{"compound": "PbAcAgS3", "space_group": "P21/m", "method": "r²SCAN+rVV10", "average Bader charge of Ag [e]": 0.29, "average Bader charge of Pb [e]": 1.07, "average Bader charge of Ac [e]": 2.06, "average Bader charge of S [e]": -1.14}
{"compound": "K6V3Cl14", "space_group": "P3", "method": "r²SCAN+U+rVV10", "n-type DOS effective mass [m_0]": 2.1, "effective density of states at the conduction band edge at 300 K [cm⁻³]": 7.4e+19, "CB1–CB2 separation within the CBM spin channel [eV]": 0.13, "opposite-spin CB edge relative to the overall CB minimum [eV]": 0.90, "effective hole mass for density of states calculations [m_0]": 10, "NV (300 K) [cm⁻³]": 8.2e+20}
{"compound": "tetragonal lanthanum molybdenum nitride (La2Mo2N5)", "space_group": "P4/mmm", "method": "r2SCAN", "ωp [eV]": 4.03, "root-mean-square Fermi velocity [×10⁵ m/s]": 5.90, "interconnect figure of merit ρλ [×10⁻¹⁶ Ω m²]": 18.9, "lowest plasma frequency ωp [eV]": 2.88, "max. plasma freq. [eV]": 4.50, "resistivity × MFP along the best axis [×10⁻¹⁶ Ω m²]": 15.9}
{"compound": "tetragonal NiAl2 intermetallic", "space_group": "I4/mmm", "method": "r2SCAN", "free-carrier plasma energy without interband screening [eV]": 6.49, "minimum Drude plasma frequency over polarization directions [eV]": 5.54, "energy of the lowest-lying plasmon [eV]": 16.72, "plasmonic FOM (−Re ε/Im ε) at 633 nm": 0.13, "solar absorptance at zero transmittance [%]": 39, "T_lum (film thickness 10 nm) [%]": 37}